With PBEsol, we obtain for the (101) surface of ZrAu in P4/nmm (12.2 Å film) a DOS within ~0.2 eV of E_F of 0.750 states/eV per atom.
Calculations on the (010) surface of Ti3Cu2Al4 in C2/m (4.2 Å slab) with AM05 yield a DOS within ~0.2 eV of E_F of 1.017 states/eV per atom.
With PBEsol, we obtain for the (110) surface of TaFeRhZn in F-43m (8.5 Å slab) a DOS within ~0.2 eV of E_F of 0.702 states/eV per atom, a spin polarization P close to the Fermi level of -40.82 % and a largest on-site spin moment of 1.655 μ_B.
With HSE06, we obtain for a (11-20) film of AgCu2 (approximately 8 Å thick, {211} in cubic notation, with platinum replacing the outermost silver) a DOS within ~0.2 eV of E_F of 0.205 states/eV per atom.